Calculated properties

Ga3AlN3P (R3m, rhombohedral) by HSE06 hybrid DFT -> calculated bandgap energy 0.90 eV
CdIn4Sb4Se (R3m, rhombohedral) by HSE06 hybrid DFT (remark: doubtful: the gap is so narrow that the bands may be inverted) -> harmonic mean of the directional hole effective masses 0.057 m₀
CdB2GeO6 (R-3, rhombohedral) by r2SCAN meta-GGA -> CBM effective mass 0.48 m₀
intermetallic BaMgAg2Al2 (P-3m1, trigonal) by DFT-LDA -> V/N 22.6 Å³ per atom
tungsten niobium carbide W3NbC4 (Cmm2, orthorhombic) by mBEEF -> V/N 10.5 Å³ per atom
CaCo2Si2 (I4/mmm), +2% uniaxial strain along [110] by HSE06 hybrid DFT -> DOS near EF (about ±0.2 eV) 0.223 states/eV per atom, energy relative to the unstrained structure 4.668 meV per atom, uniaxial stress σ (positive in tension) 5.019 GPa
barium hafnium nitride BaHfN2 (P4/nmm, tetragonal) by GAM -> V/N 18.4 Å³ per atom
cesium thorium iodide Cs2ThI6 (P-3m1, trigonal) by r2SCAN meta-GGA -> formation energy -1.82 eV/atom
copper zirconium nitride CuZr2N (R3m, rhombohedral) by vdW-DF2 -> calculated bandgap energy 0.00 eV
ordered Hg0.25Zn0.75Se0.75Te0.25 (P3m1, trigonal) by HISS -> calculated direct band gap 0.653 eV, harmonic mean of the directional hole effective masses 0.263 m₀
LiIrS2 (R-3m) by DFT (PBEsol) -> formation energy -0.74 eV/atom
intermetallic Al3Pb (Pm-3m, cubic) by r2SCAN+rVV10 -> V/N 20.4 Å³ per atom